Calculations on the (0 0 1) Y2Pt3CuSi4 surface (space group P-4m2) (top layer Y, then Si) with DFT (r2SCAN) yield an E_vac − E_F of 2.65 eV. Calculations on the (1 1 0) surface plane of SrRuO3 (SRO) (space group C2221) (top layer Sr, then O) with DFT (r2SCAN) yield a local moment on the ruthenium atoms nearest the surface of 0.75 μ_B. Calculations on the (0001) Sc4Ni2IrCu surface (space group R-3m) (top layer half a layer of Cu, then Sc) with DFT (r2SCAN) yield a direction-averaged surface stress (tensile positive) of 1.8 N/m. Calculations on the (1 0 0) surface plane of NH4AlF4 (ammonium tetrafluoroaluminate) (space group P42/mbc) (top layer F, then H) with r²SCAN+rVV10 yield a surface energy per unit area of 0.68 J/m².